Q: What does HSE06-D3(BJ)//r2SCAN+rVV10 give for the ligand transfer F* + Hhfac → hfac* + HF, which hands hfac to the added Hf atom (originally bonded to 6 F) on HfF4(100) + 1 HfF4 unit (1.52 nm² supercell) (remark: not checked against measurements; the product has a lower form)?
A: The ΔE from the most strongly bound state found to the isolated products is 1.11 eV.

Q: What does r2SCAN meta-GGA give for interstitial hydrogen in amorphous indium tin oxide (In:Sn = 1:1) (E_F = E_CBM, μ = ½E(H2)) (remark: a learned potential made the glass; not checked against measurements)?
A: The std. dev. of formation energy over sites, q = +1 is 0.21 eV and the standard deviation of E_form across sites for q = -1 (only the hydride included at q = -1) is 0.33 eV.

Task: estimate the DFT (PBEsol) result for the band of the symmetric Mo-F stretch of F bonded to Mo (mixed with the motion of the slab's own bonds; one mode per cell) at the reacting site after the step N-H* + MoF6 → N-MoF5* + HF on β-Si3N4(0001) (NH2: 6.0 nm⁻², NH: 6.0 nm⁻²) (1.5 nm² surface cell) (remark: other bonds also changed, which the equation doesn't show; the product may have lower forms).
Answer: d_avg of the bonds involved in the stretching mode 1.893 Å

Task: estimate the r2SCAN meta-GGA result for Ca diffusion via vacancies in hexagonal AlV2C in P6_3/mmc (substituting for Al, as a complex with a vacant Al site) (remark: not checked against measurements).
Answer: binding energy of the solute–vacancy pair (positive values mean binding) 0.15 eV

Q: What does r2SCAN meta-GGA give for an O atom (bonded to 3 Ga; to 3 Ga and 1 Zn without the defect; 2.27 Å from the defect) at an O vacancy (charge +2; the missing O was bonded to 1 Ga and 3 Zn; nearest metals Zn at 2.2 Å, Ga at 2.3 Å, Zn at 2.5 Å, Zn at 2.6 Å and Ga at 3.1 Å) in amorphous multicomponent oxide with In, Ga and Zn cations in a mole ratio of 1:3:6 (remark: such values missed their lab check; a learned potential made the glass; includes a lasting rearrangement of the glass)?
A: The electric quadrupole coupling constant C_Q of the O-17 nucleus is 5.65 MHz and the η (EFG) is 0.36.

Task: estimate the rev-vdW-DF2 result for the band of the rock of GeH3 bonded to Si (mixed with the motion of the slab's own bonds; 4 modes per cell) at the reacting site after the step Ge2H6(g) → GeH3* + GeH3* (at two top atoms that face each other across a trough (bare Si and bare Si)) on otherwise H-covered Si(110) (1.3 nm² cell) (remark: the product may have lower forms; less sure, as it couples to atoms that were held).
Answer: ω_harm (intensity-weighted mean) 463 cm⁻¹

Task: estimate the HSE06 hybrid DFT result for V_O with 2 added H near the a-Al2O3/a-SiO2 interface (d_int = 5.2 Å (in a-Al2O3, from interface #1)) (remark: one site in one model; a metastable level; the passivant doesn't stay bonded at the defect; this method missed its lab check).
Answer: defect level (+1/0) above E_V of a-Al2O3 1.74 eV

Task: estimate the rev-vdW-DF2 result for an ordered monolayer of the phosphonic acid C10H6F17O3P (R-PO(OH)2 → RPO3H* + H*, R = 1H,1H,2H,2H-perfluorodecyl, H* on a surface anion) on clean rutile TiO2(110) slab (2-molecule cell, 3.49 molecules/nm²) (remark: this kind of calculation missed its lab check; sensitive to the slab's thickness; such tilts were far too large).
Answer: average tilt of the tails away from the perpendicular to the surface 12 °

Q: What does r2SCAN ΔSCF on r2SCAN+rVV10 geometries give for a C atom (bonded to 3 H and C; one of 12 alike) of intact adsorbed Hf(OtBu)4 on bare Cu(111) (coverage 0.67 per nm²) (remark: not checked against measurements; a charge-transfer final state, so the main line may lie higher)?
A: The core-level C 1s binding-energy shift (relative to C bonded to 3 H and C in gaseous Hf(OtBu)4, after adding the adsorbate-free surface's work function) is -0.43 eV and the final-state (screening) part of the C 1s shift (relative to C bonded to 3 H and C in gaseous Hf(OtBu)4, after adding the adsorbate-free surface's work function) is -1.56 eV.

Q: What does detailed balance with unit sticking on r2SCAN+rVV10//rev-vdW-DF2 give for CH2NH surface species on a Ni2Al3(10-11) slab with aluminum termination (remark: the same calculation in rev-vdW-DF2 missed its lab check on binding energies)?
A: The log10 k_des(200 °C) in s⁻¹ is -11.3, the log10 k_des(300 °C) in s⁻¹ is -6.3 and the log10 k_des(400 °C) in s⁻¹ is -2.7.

Task: estimate the r2SCAN+rVV10//rev-vdW-DF2 result for the surface reaction CCCH2O(ads) + O(ads) → CCCHO(ads) + OH(ads) on Ir(100) (remark: not checked against measurements).
Answer: ΔE of reaction with adsorbates at infinite separation -0.49 eV

Task: estimate the r2SCAN meta-GGA result for a Ga atom (bonded to 4 O; 3.33 Å from the defect) at an O vacancy holding two H (charge 0; as two H on metals; the missing O was bonded to 2 Ga and 1 Zn; nearest metals Ga at 1.7 Å, Ga at 1.9 Å, Zn at 2.0 Å, Ga at 3.0 Å and Ga at 3.2 Å) in amorphous Ga-Zn oxide (Ga:Zn = 5:1) (remark: such values missed their lab check; a learned potential made the glass).
Answer: ⁷¹Ga quadrupolar coupling constant C_Q 21.5 MHz and η (EFG) 0.68

Q: What does RPBE//r2SCAN+rVV10 give for the reaction O-H* + Co(iPr-amd)2 → O-Co(iPr-amd)* + HiPr-amd (first ligand exchange; iPr-amd = N,N'-diisopropylacetamidinato) on OH-terminated α-Al2O3(0001) with a bridging-OH coverage of 15.3 per nm² (1.37 nm² supercell) (remark: not checked against measurements)?
A: The energy of reaction between isolated reactants and isolated products is 0.88 eV, the energy of reaction from isolated reactants to isolated products, at the best site identified is 0.76 eV, the reaction energy ΔE, separated reactants → adsorbed products (before desorption) is 2.61 eV and the E_des of the gaseous product is -1.73 eV.

Task: estimate the RPBE on rescaled rev-vdW-DF2 geometries result for Ir in place of one Co atom 0.1 Å below the Co/Si-terminated CoSi(100) surface (remark: the same calculation in rev-vdW-DF2 missed its lab check on pure metals).
Answer: solute segregation energy (zero at the corresponding site 4.3 Å deep, negative where this site is more stable) -0.60 eV

Task: estimate the DFT-LDA result for a bilayer of α-In2Se3-type Al2Te3 (fourfold side down) on α-In2Se3-type Al2Te3 (fourfold side up) midway between AcBbA BaAcB and AcBbA CbBaC stacking (atomic planes listed from the bottom, A/B/C for anions and a/b/c for cations) (remark: not checked against measurements).
Answer: energy relative to AcBbA BaAcB stacking 17.48 meV per unit cell and interlayer spacing d (between the facing atomic planes) 3.528 Å

Task: estimate the rev-vdW-DF2 result for an ordered monolayer of the phosphonic acid C8H19O3P (R-PO(OH)2 → RPO3H* + ½ H2, R = octyl) on clean TiC(100) surface (2-molecule cell, 3.06 molecules/nm²).
Answer: count of tail torsion angles in the gauche state 0 per cell, average number of bonds anchoring the adsorbate to the surface 2 per molecule and average adsorbate–substrate bond length d(O–Ti) 2.04 Å

Q: What does r2SCAN meta-GGA give for an H atom (of a hydroxyl; nearest O at 0.984 and 1.72 Å; its O has In at 2.12 Å (which has 6 O), In at 2.28 Å (5 O)) at interstitial H (charge -1; as a hydroxyl; nearest metals Ga at 2.4 Å, In at 2.5 Å, In at 2.6 Å, Ga at 2.9 Å and In at 3.1 Å) in amorphous multicomponent oxide with In, Ga and Zn cations in a mole ratio of 3:1:1 (remark: such values missed their lab check, which had only other elements; a learned potential made the glass; it may ionize in a larger cell; metals trap two of the electrons, and in HSE06 such forms are almost never as stable as charge +1; includes a lasting rearrangement of the glass)?
A: The ²H C_Q is 0.230 MHz and the η (EFG) is 0.11.

Q: What does transition-state theory on HSE06-D3(BJ)//r2SCAN+rVV10 give for the reaction AlMe3 → AlMe2* + Me* (dissociative adsorption) on clean MgO(100) (1.41 nm² supercell) (remark: r2SCAN+rVV10 missed its lab check on barriers)?
A: The log k (base 10, s⁻¹) referenced to the adsorbed state, T = 100 °C is -14.8, the log k (base 10, s⁻¹) referenced to the adsorbed state, T = 200 °C is -8.8, the log k (base 10, s⁻¹) referenced to the adsorbed state, T = 300 °C is -4.9 and the log k (base 10, s⁻¹) referenced to the adsorbed state, T = 400 °C is -2.2.

Q: What does LAK on r2SCAN geometries give for a Ga atom (bonded to 5 O; 3.27 Å from the defect) at interstitial H (charge -1; as a hydroxyl; nearest metals Zn at 2.4 Å, Zn at 2.5 Å, In at 2.6 Å, Ga at 2.9 Å and Ga at 3.3 Å) in amorphous multicomponent oxide with In, Ga and Zn cations in a mole ratio of 2:3:1 (remark: such values missed their lab check; a learned potential made the glass; metals trap two of the electrons, and in HSE06 such forms are almost never as stable as charge +1; includes a lasting rearrangement of the glass)?
A: The ⁷¹Ga quadrupolar coupling constant C_Q is -9.8 MHz.

Q: What does r2SCAN+rVV10 give for one NH3 molecule in GeO2 (amorphous) (most stable site in a single supercell, center 2.58 Å from the nearest unperturbed host atom, shortest guest–host distance d(N–Ge) = 2.02 Å, static) (remark: a learned potential made the glass)?
A: The largest harmonic wavenumber of the guest species with the host immobilized is 3470 cm⁻¹, the guest harm. vib. freq. (2nd highest, glass fixed) is 3390 cm⁻¹, the ω_harm of the guest (3rd highest mode, fixed host) is 3290 cm⁻¹, the 4th highest harmonic eigenfrequency of the guest with the glass immobilised is 1630 cm⁻¹, the 5th highest harmonic eigenfrequency of the guest with the glass immobilised is 1610 cm⁻¹ and the 6th highest harmonic eigenfrequency of the guest with the glass immobilised is 1320 cm⁻¹.

Q: What does RPBE//rev-vdW-DF2 give for the reaction Mo((CH3)3CN)2(N(CH3)2)2* → Mo((CH3)3CN)2(N(CH3)2)* + N(CH3)2* on Si-terminated Mo3Si(110) (remark: this method puts whole depositions too far uphill)?
A: The ΔE of reaction with adsorbates at infinite separation is -1.28 eV.

Q: What does PBEsol on HSE06 geometries give for a substitutional Ga impurity at the In site next to a substitutional Mo impurity at the In site in bixbyite In2O3 (charge +1, spin 1, on the In site with 6 O at a mean 2.18 Å and the In site with 6 O at a mean 2.19 Å, about C1 symmetry, nucleus: Mo with 6 O at 2.00 to 2.17 Å, part of the defect and with the most spin) (remark: transition-metal guests' couplings missed their lab check; not a gapped ground state in this method; the orbital term is left out, and may be large)?
A: The a_iso for molybdenum-95 is 44.1 MHz and the molybdenum-95 axial hyperfine coupling b (A∥ = a + 2b) is -8.25 MHz.

Q: What does PBEsol on HSE06 geometries give for Ca on Zr's site next to F on O's site in monoclinic ZrO2 in P21/c (charge 0, spin 1/2, on the O site with 3 Zr at a mean 2.09 Å, about C1 symmetry, nucleus: F with 2 Zr at 2.11 to 2.25 Å and 1 Ca at 2.23 Å, part of the defect, 2.95 Å from the atom with the most spin) (remark: this charge is never the stable one)?
A: The integrated spin magnetization in the atom's Voronoi volume is 0.001 electrons.

Task: estimate the r2SCAN+rVV10 result for a regular Si-O bond near the SiO2/Si(001) interface (0.7 Å into the amorphous SiO2 from interface 1, total charge 0, reaction: Si-O + NH3 → Si-NH2 + H-O) (remark: one path at one site in one model; the bonds that change differ from those named; not checked against measurements).
Answer: ΔE = E_final − E_initial 1.64 eV